crystal & space group & case & functional & result \\
\hline
zincite (ZnO) & - & - & r2SCAN+rVV10 & adhesion energy per unit area on Pt(111) calculated with r2SCAN+rVV10 1.75 J/m²; Pt(111) interface energy σ$_{int}$ from r2SCAN+rVV10 1.66 J/m²; adhesion-to-cohesion ratio for contact with platinum (111) at the r²SCAN-rVV10 level 0.41 \\
rhombohedral InZn$_2$LiO$_4$ & R-3m & partner: Pt(111) & r2SCAN+rVV10 & adhesion energy per unit area on Pt(111) calculated with r2SCAN+rVV10 0.74 J/m²; adhesion-to-cohesion ratio for contact with platinum (111) at the r²SCAN-rVV10 level 0.18; Pt(111) interface energy σ$_{int}$ from r2SCAN+rVV10 2.27 J/m² \\
hexagonal ZrO & - & partner: Pt(111), face: (1 0 0) & r2SCAN+rVV10 & adhesion energy per unit area on Pt(111) calculated with r2SCAN+rVV10 4.54 J/m²; adhesion-to-cohesion ratio for contact with platinum (111) at the r²SCAN-rVV10 level 1.08 \\